Calculated properties

Formula  System  Functional  Remark  Mixing enthalpy ΔH_mix with respect to BiSbSeTe₂ and BiSbSTe₂ in the same 2D structure [meV atom⁻¹]
ordered BiSbSe₀.₂₅S₀.₇₅Te₂  2D sheet  DFT-PBEsol  doubtful: the cell and its end members may not have kept one structure  -0.080
ordered BiSbSe₀.₅S₀.₅Te₂  2D sheet  DFT-HSE06  doubtful: it includes the strain energy of another functional's geometry  -3.348